DFT results

| crystal | space group | functional | log moment slope with log volume | hydrostatic bulk modulus [GPa] |
|---|---|---|---|---|
| Cu$_3$Mn$_2$Ge | P6$_3$/mmc | r²SCAN | 0.43 | 122 |
| Al$_3$FeTi$_3$Si$_2$ | P$\bar{6}$2m | r²SCAN | 6.03 | 131 |
| RuSc$_6$Ge$_2$ | P$\bar{6}$2m | r²SCAN | -0.14 | 88.9 |
| AlFeCuO$_4$ | P4$_1$22 | r2SCAN+U | 0.09 | 178 |
| MnCr$_5$V$_6$ | Immm | r²SCAN | 3.78 | 130 |
| ordered La$_3$In$_{0.8}$Al$_{0.2}$ | P4/mmm | r²SCAN | 14.9 | 35.4 |
| NiMgBi$_2$O$_6$ | P2$_1$/c | r2SCAN+U | 0.72 | 118 |
| Sc6PdIn2 | P-62m | r²SCAN | -0.27 | 72.7 |
| FeTa$_2$B$_2$ | P4/mbm | r²SCAN | 1.37 | 271 |
| Co$_2$Y$_7$Te$_2$ | Imm2 | r²SCAN | 1.35 | 58.5 |
| GaIrFe$_6$ | R$\bar{3}$m | r²SCAN | 0.58 | 179 |
| PtFeMo$_3$N | P2$_1$3 | r²SCAN | 1.18 | 277 |
| Co2Ni | C2/m | r²SCAN | 0.53 | 224 |
| Ni$_4$Co$_3$Zr$_2$ | Fmmm | r²SCAN | 1.20 | 184 |
| MnAuZn2 | Fm-3m | r²SCAN | 0.36 | 120 |
| Zn$_2$ScY$_6$ | C2/m | r²SCAN | 3.27 | 47.4 |
| Ir$_4$Ni$_2$Hf$_2$B | I4/mmm | r²SCAN | 3.49 | 260 |
| Nb$_3$CrBa$_4$O$_{12}$ | Im$\bar{3}$m | r2SCAN+U | 0.46 | 175 |
| Sn$_6$Ru$_4$Gd | I$\bar{4}$2m | r²SCAN | 0.09 | 130 |
| Mn4Co3Rh | I4/mmm | r²SCAN | 0.33 | 194 |
| Mn$_4$La$_3$SrO$_{12}$ | Im$\bar{3}$m | r2SCAN+U | 0.33 | 187 |
| Y5Ga2 | C2/c | r²SCAN | -0.02 | 52.7 |
| RhBaSbF | P4/nmm | r²SCAN | 3.40 | 59.3 |
| Ti4Co8Ga3Ge | R-3m | r²SCAN | 1.98 | 182 |
| TiCo6Al5 | Cmmm | r²SCAN | 2.80 | 177 |
| Fe$_3$MnHf$_4$ | P4/mmm | r²SCAN | 2.74 | 128 |
| Gd$_3$CCl$_3$ | I4$_1$32 | r²SCAN | 0.09 | 52.6 |
| Ag$_3$TeF$_8$ | C222 | r²SCAN | -0.04 | 19.4 |
| Y4PtAl3 | Pmm2 | r²SCAN | -2.94 | 68.2 |
| C$_2$H$_{14}$F$_2$Fe$_2$N$_2$O$_{10}$S$_2$ | P$\bar{1}$ | r2SCAN+U+rVV10 | 0.01 | 38.1 |
| InAuTi$_6$ | Pm$\bar{3}$ | r²SCAN | 5.72 | 124 |
| Al$_8$Fe$_9$Hf$_2$ | R$\bar{3}$m | r²SCAN | 1.41 | 124 |